Calculated properties

RPBE//rev-vdW-DF2 predicts that CHOH on acac-precovered Mo(321) (1.8 acac/nm²) (1.67 nm² cell, acac: acetylacetonate) (remark: the same calculation in rev-vdW-DF2 missed its lab check on clean surfaces; the layer has a lower arrangement that the search missed) has a formation energy E_f with respect to gaseous CH4, H2O and H2 of 1.79 eV. RPBE//rev-vdW-DF2 gives SiCH3 adsorbed on a MnP-type RhSi(011) slab (axes b < a < c), Si-terminated and precovered with 13.9 F per nm² (1.58 nm² cell) (remark: the same calculation in rev-vdW-DF2 missed its lab check on clean surfaces; the surface itself rearranges; the layer rearranges into a lower form than its reference; an adsorbed state may be short-lived; the search may have missed a lower arrangement of the layer; may include a further rebuilding of the surface; the layer is metastable) a formation energy E_f with respect to gaseous CH4, SiH4 and H2 of 1.49 eV and a ΔE_ads relative to the clean surface (positive = weaker adsorption) of 1.58 eV. optB88-vdW//rev-vdW-DF2 predicts that CH2C(CH2)NC adsorbed on Ni-terminated δ-Ni2Si(100) (axes b < a < c) precovered with 7.6 Si per nm² (1.05 nm² cell) (remark: the same calculation in rev-vdW-DF2 missed its lab check on clean surfaces) has a formation energy E_f with respect to gaseous CH4, NH3 and H2 of 4.99 eV and a ΔE_ads relative to the clean surface (positive = weaker adsorption) of 0.19 eV. DFT-r2SCAN predicts that interstitial nitrogen near the interface between amorphous SiO2 and the underlying amorphous InGaZnO4 (1.8 Å into the amorphous InGaZnO4 from interface 2, bonded to 1 Ga + 2 O at charge +3, bonded to 1 In + 1 O + 1 Si + 1 Zn at charge -1, Fermi level at the VBM of amorphous InGaZnO4, against N2 molecules) (remark: one site in one model; not checked against measurements) has a ΔHf (q = +1) of 2.04 eV and a ΔHf (q = 0) of 3.11 eV. DFT-HSE06 gives H interstitial near SiO2 on both polar faces of Al0.25Ga0.75N (3.4 Å into the Al0.25Ga0.75N from interface 1, the metal face, (0001), of Al0.25Ga0.75N against SiO2, bonded to 1 N at charge +1, bonded to 2 Al + 1 Ga at charge -1, Fermi level at the VBM of Al0.25Ga0.75N, against H2 molecules) (remark: one site in one model; its depth differs with its charge; not checked against measurements) a ΔHf (q = +1) of -0.86 eV and a ΔHf (q = -1) of 4.73 eV. HSE06 (relaxed in HSE06) gives interstitial O in amorphous In-Ga-Zn oxide (In:Ga:Zn = 3:1:1) (at a site where it rests at charge 0 as a peroxide ion, with O bonded to In at 2.26 Å, In at 2.29 Å, In at 2.31 Å, and O bonded to In at 2.27 Å, In at 2.28 Å, Fermi level at the conduction band minimum, against ½O2) (remark: a learned potential made the glass; not checked against measurements, and a related check on crystals missed; one site in one model; includes a lasting rearrangement of the glass) a charged-state formation energy (q = -2) of -0.01 eV. optB88-vdW//rev-vdW-DF2 predicts that CH3CH2O adsorbed on C2H5-precovered Ru(0001) with 4.9 C2H5 per nm² (1.02 nm² cell) (remark: the same calculation in rev-vdW-DF2 missed its lab check on clean surfaces; the layer has a lower arrangement that the search missed; the search may have missed a lower arrangement of the layer) has a formation energy E_f with respect to gaseous CH4, H2O and H2 of 0.87 eV and a ΔE_ads relative to the clean surface (positive = weaker adsorption) of 0.25 eV. r²SCAN+rVV10//rev-vdW-DF2 predicts that CH2CHCHC adsorbate on Ni2Al3(10-11), Al-terminated (remark: the same calculation in rev-vdW-DF2 missed its lab check) has a formation energy relative to CH4(g) and H2(g) of 3.75 eV. r²SCAN+rVV10//rev-vdW-DF2 predicts that SiH2Cl/N(CH3)2-covered tetragonal WSi2(112) (Si-terminated, 4.0 N(CH3)2/nm²) (1.24 nm² cell) (remark: the same calculation in rev-vdW-DF2 missed its lab check on clean surfaces) has a formation energy E_f with respect to gaseous SiH4, HCl and H2 of -1.35 eV and a ΔE_ads relative to the clean surface (positive = weaker adsorption) of 0.45 eV. r²SCAN+rVV10//rev-vdW-DF2 gives Rh(cyclo[CH2CHCHCHCHCH])(MeCp) adsorbed on Rh(100) (remark: the same calculation in rev-vdW-DF2 missed its lab check; a bond is so stretched that an adsorbate may be little more than its pieces) a formation energy relative to Rh(s), CH4(g) and H2(g) of 9.72 eV. optB88-vdW//rev-vdW-DF2 gives Ir(C2H4) adsorbed on the Ir(100) surface (remark: the same calculation in rev-vdW-DF2 missed its lab check) a formation energy relative to Ir(s), CH4(g) and H2(g) of 1.19 eV. DFT-r2SCAN gives interstitial B in the Si4O5N2/Si(001) interface region (0.5 Å into the amorphous Si4O5N2 from interface 2, bonded to 1 O + 2 Si at charge +1, bonded to 1 N + 1 O + 1 Si at charge -1, Fermi level at the VBM of Si, against α-rhombohedral B) (remark: one site in one model; its depth differs with its charge; not checked against measurements) a ΔHf (q = +1) of 1.57 eV. HISS gives substitutional In on an Hf site near the amorphous HfO2/amorphous In3GaZn2O8 interface (2.1 Å into the amorphous HfO2 from interface 2, at a site bonded to 7 O, Fermi level at the VBM of amorphous In3GaZn2O8, against tetragonal In and hcp Hf) (remark: one site in one model; a hybrid's energy for a metal is a doubtful reference; not checked against measurements) a ΔHf (q = +1) of 6.31 eV, a ΔHf (q = 0) of 8.58 eV and a ΔHf (q = -1) of 9.64 eV. r²SCAN+rVV10//rev-vdW-DF2 predicts that Ni(tmeda)Cl adsorbed on Ni/Si-terminated NiSi(010) (axes b < a < c) (tmeda: tetramethylethylenediamine) (remark: the same calculation in rev-vdW-DF2 missed its lab check) has an E_f [Ni(s)/CH4(g)/NH3(g)/HCl(g)/H2(g) references] of 3.18 eV. HISS gives interstitial zinc near the interface between amorphous HfO2 and the underlying amorphous InGaZn4O7 (7.1 Å into the amorphous InGaZn4O7 from interface 2, bonded to 4 O + 1 Zn at charge +2, Fermi level at the VBM of amorphous InGaZn4O7, against hcp Zn) (remark: one site in one model; a hybrid's energy for a metal is a doubtful reference; not checked against measurements) a ΔHf (q = +2) of -6.11 eV. HISS gives a single silicon vacancy near the boundary between SiO2 and (001) Si0.5Ge0.5 epitaxially strained to Si (7.9 Å into the Si0.5Ge0.5 from interface 1, at a site bonded to 2 Ge + 2 Si, Fermi level at the VBM of Si0.5Ge0.5, against Si) (remark: one site in one model; the defect moves or rebonds away from this site; not checked against measurements) a ΔHf (q = -3) of 6.36 eV.